Calculated properties

formula; symmetry; case; theory; density of electronic states g(E) within roughly 0.4 eV on either side of the Fermi level [states/eV per atom]
WMoC; P-3m1; neutral Mo-on-W antisite, 24-atom cell; DFT-LDA; 0.506